Computed values

La-Pb-Bi compound LaPbBi2 (space group P4/mmm, No. 123)
functional: r²SCAN+rVV10
heat of formation: -0.62 eV per atom

Fe-Zn-Al compound Fe2ZnAl (space group I4/mmm, No. 139), ISPIN = 1
functional: BEEF-vdW
V/N: 12.3 Å³ per atom

Ti-Ni-Zn compound Ti3Ni2Zn (space group P4/mmm, No. 123)
functional: DFT-PBEsol
density of states within about 0.2 eV of the Fermi energy: 1.305 states/eV per atom

Y5CuIn4 (space group P4/mmm)
functional: OFR2
density of states within about 0.2 eV of the Fermi energy: 0.630 states/eV per atom

bismuth indium telluride (BiInTe3) (space group R3m, No. 160)
functional: DFT (LDA)
heat of formation: -0.24 eV per atom

sodium copper indium selenide (NaCuIn2Se4) (space group Aem2, No. 39)
functional: DFT-r2SCAN
50th-percentile optical transition energy: 3.787 eV
energy relative to the I-42m ordering: 30.05 meV per atom

NbPt2Se6 (space group C2/m)
functional: r²SCAN+D3(BJ)
density of states within about 0.2 eV of the Fermi energy: 0.503 states/eV per atom

double perovskite LiLa2RuO6
functional: DFT-r2SCAN
heat of formation: -2.77 eV per atom